Simulation summary

MS2 run on CsRbSiBrI5 [Imm2], (010) surface plane, 15.9 Å thin film finished: electron affinity χ = 5.06 eV
PBE+D3 run on B1 LiCl, (001) surface plane, 7.7 Å thin film finished: electron affinity χ = 0.62 eV
optB88-vdW run on HfZrSnSe2S4, sheet (remark: doubtful) finished: electron affinity χ = 5.54 eV
r2SCAN+rVV10 run on WSSe [P-3m1], nanosheet, thickness of 5 layers (remark: doubtful) finished: electron affinity χ = 4.30 eV
vdW-DF-cx run on GeSi2 [C2/m], (001) surface, 3.8 Å film, hydrogen-capped finished: electron affinity χ = 3.02 eV
DFT (PBEsol) run on Bi2S3, sheet finished: electron affinity χ = 5.37 eV
LAK run on wurtzite MgS [P63mc], (10-10) surface, 10.5 Å film finished: electron affinity χ = 2.64 eV
DFT (PBE) run on Ge4Se3S, sheet finished: electron affinity χ = 3.19 eV